First-principles data

Task: estimate the mTASK result for AgCu2I4 (P-42m) (under biaxial strain of -1.2% in the (001) plane) (remark: doubtful: the average over energy may be far from the value at the Fermi level itself, and can even change the other way).
Answer: DOS near E_F (about ±0.2 eV) 0.777 states/eV per atom

Task: estimate the r2SCAN meta-GGA result for Pt2AuHg3 (P4/mmm) (under an applied pressure of 3 GPa).
Answer: DOS near E_F (about ±0.2 eV) 0.293 states/eV per atom

Task: estimate the HSE06 hybrid DFT result for LaPtPdAu (Pmmm).
Answer: DOS near E_F (about ±0.2 eV) 0.188 states/eV per atom and mean Fermi velocity ⟨v_F⟩ 6.587 10⁵ m/s

Q: What does DFT (PBEsol) give for Y2PdAg (Amm2)?
A: The DOS near E_F (about ±0.2 eV) is 0.639 states/eV per atom, the mean Fermi velocity ⟨v_F⟩ is 4.202 10⁵ m/s, the Hill shear modulus is 25.66 GPa, the Hill Young's modulus E_H is 69.64 GPa, the Poisson's ratio from the Hill-averaged bulk and shear moduli is 0.357 and the longitudinal acoustic velocity (polycrystalline average) is 4.006 km s⁻¹.